With DFT (PBEsol), we obtain for a sheet of ZrSSe (+1% biaxial strain in its plane) an energy relative to the unstrained cell of 1.734 meV/atom and a mean in-plane stress, positive in tension of 0.847 N/m.

With DFT (r2SCAN), we obtain for ordered Hf0.6Zr0.4O2 (space group I4/mmm) a lattice constant a of 3.575 Å, a lattice constant c of 25.29 Å, a density of 9.019 g/cm³, a mean distance to the nearest neighbour of 2.186 Å, a shortest distance from Hf to its first shell of neighbours of 2.183 Å and a longest distance from Hf to its first shell of neighbours of 2.185 Å.